1. K3NpSb2Se6 (C2/m), 121Sb Mössbauer spectrum: r2SCAN+rVV10 δ(Sb) relative to InSb -8.36 mm/s, Mössbauer quadrupole coupling of antimony 0.97 mm/s, electric field gradient V_zz at Sb -2.21 ×10²¹ V/m², electric field gradient asymmetry η at the antimony nucleus 0.00
2. orthorhombic La4SbP2O (Cmcm), 121Sb Mössbauer spectrum: r2SCAN+rVV10 δ(Sb) relative to InSb 1.22 mm/s, Mössbauer quadrupole coupling of antimony -5.99 mm/s, electric field gradient V_zz at Sb 13.7 ×10²¹ V/m², electric field gradient asymmetry η at the antimony nucleus 0.24
3. tetragonal Sn2Sb (tin antimonide) (I4/mmm), 121Sb Mössbauer spectrum: r2SCAN+rVV10 δ(Sb) relative to InSb -2.43 mm/s, Mössbauer quadrupole coupling of antimony 1.66 mm/s, electric field gradient V_zz at Sb -3.78 ×10²¹ V/m², electric field gradient asymmetry η at the antimony nucleus 0.00
4. orthorhombic Ba8Bi3Sb2 (barium bismuth antimonide) (Cmmm), 121Sb Mössbauer spectrum: r2SCAN+rVV10 δ(Sb) relative to InSb 0.98 mm/s, Mössbauer quadrupole coupling of antimony 2.05 mm/s, electric field gradient V_zz at Sb -4.67 ×10²¹ V/m², electric field gradient asymmetry η at the antimony nucleus 0.32
5. trigonal ZnSb2O6 (P-31m), 121Sb Mössbauer spectrum: r2SCAN δ(Sb) relative to InSb 7.94 mm/s, Mössbauer quadrupole coupling of antimony -2.75 mm/s, electric field gradient V_zz at Sb 6.28 ×10²¹ V/m², electric field gradient asymmetry η at the antimony nucleus 0.00
6. La4SbP2Se (P2/m), 121Sb Mössbauer spectrum: r2SCAN+rVV10 δ(Sb) relative to InSb 1.02 mm/s, Mössbauer quadrupole coupling of antimony -0.53 mm/s, electric field gradient V_zz at Sb 1.21 ×10²¹ V/m², electric field gradient asymmetry η at the antimony nucleus 0.47
7. tetragonal Ba2Ag4Bi3Sb (barium silver bismuth antimonide) (P-4m2), 121Sb Mössbauer spectrum: r2SCAN+rVV10 δ(Sb) relative to InSb -1.68 mm/s, Mössbauer quadrupole coupling of antimony 11.49 mm/s, electric field gradient V_zz at Sb -26.2 ×10²¹ V/m², electric field gradient asymmetry η at the antimony nucleus 0.00
8. rhombohedral CuIn2SbO6 (R3), 121Sb Mössbauer spectrum: r2SCAN δ(Sb) relative to InSb 6.95 mm/s, Mössbauer quadrupole coupling of antimony -1.18 mm/s, electric field gradient V_zz at Sb 2.70 ×10²¹ V/m², electric field gradient asymmetry η at the antimony nucleus 0.00
9. rhombohedral SrGa2Sb2O7 (R32), 121Sb Mössbauer spectrum: r2SCAN δ(Sb) relative to InSb -2.01 mm/s, Mössbauer quadrupole coupling of antimony 15.02 mm/s, electric field gradient V_zz at Sb -34.3 ×10²¹ V/m², electric field gradient asymmetry η at the antimony nucleus 0.00
10. triclinic Na4MnSbO6 (P1), 121Sb Mössbauer spectrum: r2SCAN δ(Sb) relative to InSb 7.36 mm/s, Mössbauer quadrupole coupling of antimony -2.99 mm/s, electric field gradient V_zz at Sb 6.82 ×10²¹ V/m², electric field gradient asymmetry η at the antimony nucleus 0.30
11. tetragonal Sc5Ni2Sb (scandium nickel antimonide) (I4/mcm), 121Sb Mössbauer spectrum: r2SCAN δ(Sb) relative to InSb 1.83 mm/s, Mössbauer quadrupole coupling of antimony -0.50 mm/s, electric field gradient V_zz at Sb 1.15 ×10²¹ V/m², electric field gradient asymmetry η at the antimony nucleus 0.00
12. K2SrCdBiSb (Pmc21), 121Sb Mössbauer spectrum: r2SCAN+rVV10 δ(Sb) relative to InSb 0.97 mm/s, Mössbauer quadrupole coupling of antimony -8.36 mm/s, electric field gradient V_zz at Sb 19.1 ×10²¹ V/m², electric field gradient asymmetry η at the antimony nucleus 0.89
13. monoclinic Pd8Sb2As (C2/m), 121Sb Mössbauer spectrum: r2SCAN δ(Sb) relative to InSb 1.77 mm/s, Mössbauer quadrupole coupling of antimony -1.54 mm/s, electric field gradient V_zz at Sb 3.52 ×10²¹ V/m², electric field gradient asymmetry η at the antimony nucleus 0.14
14. cubic PdSbAs (P213), 121Sb Mössbauer spectrum: r2SCAN δ(Sb) relative to InSb -1.13 mm/s, Mössbauer quadrupole coupling of antimony -3.36 mm/s, electric field gradient V_zz at Sb 7.67 ×10²¹ V/m², electric field gradient asymmetry η at the antimony nucleus 0.00
15. LiNpSbS4 (Imma), 121Sb Mössbauer spectrum: r2SCAN+rVV10 δ(Sb) relative to InSb -8.73 mm/s, Mössbauer quadrupole coupling of antimony 1.64 mm/s, electric field gradient V_zz at Sb -3.75 ×10²¹ V/m², electric field gradient asymmetry η at the antimony nucleus 0.96
16. monoclinic La3SbO3 (C2/m), 121Sb Mössbauer spectrum: r2SCAN δ(Sb) relative to InSb 1.25 mm/s, Mössbauer quadrupole coupling of antimony -1.62 mm/s, electric field gradient V_zz at Sb 3.70 ×10²¹ V/m², electric field gradient asymmetry η at the antimony nucleus 0.28
17. tetragonal MgCu4Sb2 (magnesium copper antimonide) (P42/mnm), 121Sb Mössbauer spectrum: r2SCAN δ(Sb) relative to InSb 1.11 mm/s, Mössbauer quadrupole coupling of antimony -6.20 mm/s, electric field gradient V_zz at Sb 14.1 ×10²¹ V/m², electric field gradient asymmetry η at the antimony nucleus 0.60
18. rhombohedral BiSbTe3 (R3m), 121Sb Mössbauer spectrum: r2SCAN+rVV10 δ(Sb) relative to InSb -6.30 mm/s, Mössbauer quadrupole coupling of antimony -0.11 mm/s, electric field gradient V_zz at Sb 0.25 ×10²¹ V/m², electric field gradient asymmetry η at the antimony nucleus 0.00
19. orthorhombic La4SbS3 (Pmmm), 121Sb Mössbauer spectrum: r2SCAN+rVV10 δ(Sb) relative to InSb 1.04 mm/s, Mössbauer quadrupole coupling of antimony 0.99 mm/s, electric field gradient V_zz at Sb -2.26 ×10²¹ V/m², electric field gradient asymmetry η at the antimony nucleus 0.08
20. tetragonal MnCoSb (manganese cobalt antimonide) (P4/nmm), 121Sb Mössbauer spectrum: r2SCAN δ(Sb) relative to InSb 1.29 mm/s, Mössbauer quadrupole coupling of antimony 3.40 mm/s, electric field gradient V_zz at Sb -7.75 ×10²¹ V/m², electric field gradient asymmetry η at the antimony nucleus 0.00
21. tetragonal U2SbO2 (I4/mmm), 121Sb Mössbauer spectrum: r2SCAN δ(Sb) relative to InSb 1.28 mm/s, Mössbauer quadrupole coupling of antimony 0.97 mm/s, electric field gradient V_zz at Sb -2.20 ×10²¹ V/m², electric field gradient asymmetry η at the antimony nucleus 0.79
22. orthorhombic Y2GeSb (Cmcm), 121Sb Mössbauer spectrum: r2SCAN+rVV10 δ(Sb) relative to InSb 1.37 mm/s, Mössbauer quadrupole coupling of antimony -0.51 mm/s, electric field gradient V_zz at Sb 1.16 ×10²¹ V/m², electric field gradient asymmetry η at the antimony nucleus 0.27
23. orthorhombic HfNbSb (hafnium niobium antimonide) (Pmmn), 121Sb Mössbauer spectrum: r2SCAN δ(Sb) relative to InSb 2.68 mm/s, Mössbauer quadrupole coupling of antimony -1.88 mm/s, electric field gradient V_zz at Sb 4.29 ×10²¹ V/m², electric field gradient asymmetry η at the antimony nucleus 0.47
24. hexagonal Sc4SnSbN2 (P-6m2), 121Sb Mössbauer spectrum: r2SCAN δ(Sb) relative to InSb -0.33 mm/s, Mössbauer quadrupole coupling of antimony 12.64 mm/s, electric field gradient V_zz at Sb -28.8 ×10²¹ V/m², electric field gradient asymmetry η at the antimony nucleus 0.00